* TbAu2Si2 (I4/mmm): DFT (r2SCAN) magnetic moment 1.16 μB per atom
* hexagonal Mg3In (P63/mmc), neutral indium antisite on the magnesium site, 24-atom supercell, In-rich conditions: OFR2 (remark: doubtful: it includes the strain energy of another functional's geometry) defect formation energy -0.11 eV